DFT results

r²SCAN+rVV10 run on wurtzite Al₀.₆₇Sc₀.₃₃N(0001) film sandwiched between two Mo(110) electrodes under short-circuit boundary conditions, 8 cation planes thick, ordered alloy with zigzag chains of the rarer cation, bcc Mo strained to fit the film, abrupt single-domain model, polarized from bottom to top, with one N vacancy in the outermost layer at the bottom interface, one per 83 Å², neutral cell, planes counted from the interface that the polarization points away from (remark: not checked against measurements) finished: N(E_F) in cation plane 7 = 0.012 per eV per cation, N(E_F) in cation plane 8 = 0.058 per eV per cation
r²SCAN+rVV10 run on a shorted capacitor of tetragonal (P4mm) PbZr0.5Ti0.5O3 (001) between TiN(001) electrodes, 17 cation planes thick, ending in (Zr,Ti)O2, ordered alloy, rock-salt TiN strained to fit the film, abrupt single-domain model, planes counted from the interface that the polarization points away from (remark: not checked against measurements; the electrode is strained by up to 5.5%) finished: N(E_F) in cation plane 7 = 0.024 per eV per cation, N(E_F) in cation plane 8 = 0.0024 per eV per cation, N(E_F) in cation plane 9 = 0.078 per eV per cation, N(E_F) in cation plane 10 = 0.0059 per eV per cation, N(E_F) in cation plane 11 = 0.19 per eV per cation, N(E_F) in cation plane 12 = 0.013 per eV per cation